Within r²SCAN, MnSiO3 (R-3) (remark: without LO-TO splitting) is found to have an ω_max(Γ) of 791 cm⁻¹.
Within HSE, Ba2Ir (P6_3mc) (remark: without LO-TO splitting) is found to have an ω_max(Γ) of 107 cm⁻¹.
AgAu2In (P4/mmm) was studied in PET-OMAD-S (machine-learned potential) (remark: doubtful: it relaxed to a cell whose proportions differ from the given one's by over 8%; without LO-TO splitting), where its ω_max(Γ) equals 145 cm⁻¹.
Within LDA+U, CdO6SeSn (P312) (remark: without LO-TO splitting) is found to have an ω_max(Γ) of 667 cm⁻¹.
F6NO2P (Cmmm) (at 1 GPa) was studied in r²SCAN+D3(BJ) (remark: without LO-TO splitting), where its ω_max(Γ) equals 2457 cm⁻¹.
Mo3Ni2Ta (Fmm2) was studied in SevenNet-l3i5 (machine-learned potential) (remark: without LO-TO splitting), where its ω_max(Γ) equals 347 cm⁻¹.
Within PET-OMat-S (machine-learned potential), Ca2CoNPt (P4/mmm) (remark: without LO-TO splitting) is found to have an ω_max(Γ) of 885 cm⁻¹.
Within GGA-PBEsol, Rb2BrI (R-3m) (remark: without LO-TO splitting) is found to have an ω_max(Γ) of 88 cm⁻¹.
Within GGA-PBEsol, CaMgO2 (R-3m) (remark: without LO-TO splitting) is found to have an ω_max(Γ) of 510 cm⁻¹.
CLiNiRh2 (P4/mmm) was studied in DFT-LDA (remark: without LO-TO splitting), where its ω_max(Γ) equals 676 cm⁻¹.
Within r²SCAN, LaNiO4 (P-1) (remark: without LO-TO splitting) is found to have an ω_max(Γ) of 850 cm⁻¹.
S2Se4W3 (P3m1) (using the Pt3S2Se4 cell parameters) was studied in rVV10 (remark: without LO-TO splitting), where its ω_max(Γ) equals 290 cm⁻¹.
Within GGA-PBEsol, Al3As2P (Imm2) (remark: without LO-TO splitting) is found to have an ω_max(Γ) of 417 cm⁻¹.
Within r²SCAN, In3SbSe2 (I4/mmm) (remark: without LO-TO splitting) is found to have an ω_max(Γ) of 153 cm⁻¹.
Within r²SCAN+D3(BJ), AgZnPO4 (silver zinc phosphate) (I-4) ((001) plane strained biaxially by +0.8%) (remark: without LO-TO splitting) is found to have an ω_max(Γ) of 1026 cm⁻¹.
CsNbRb2Se3Te (Cm) (+3% [010] uniaxial strain) was studied in r²SCAN (remark: without LO-TO splitting), where its ω_max(Γ) equals 318 cm⁻¹.